Calculated properties

compound; space group; functional; result
NbRh2Zn; I4/mmm; M11-L; "DOS near E_F (about ±0.2 eV) 0.357 states/eV per atom; average v_F 5.932 10⁵ m/s"
VW2NbC4; Cmmm; PBEsol; wavenumber of the lowest-lying optical phonon at the Brillouin zone centre (negative if imaginary) 57.39 1/cm